Calculated properties

compound, case, functional, remark, segregation energy from the same sort of site in bulk Al3Sc (negative if bound) at the most stable site [eV]
L12 Al3Sc Σ5 (210)[001] STGB containing S substituted for Al, 0.89 solute atoms per nm², PBEsol, not checked against measurements, -1.22